Calculated properties

r²SCAN+rVV10 run on F-terminated m-HfO2(-111) (18.3 F nm⁻²), surface F atom (bonded to Hf; 0.5 Å below the adsorbate-free surface's top heavy atom) beside intact adsorbed H2S, surface concentration Γ = 0.76 nm⁻² (remark: the surface is metastable, as it has a lower form; a bond of the surface opens) finished: F-Hf bond distance = 1.91 Å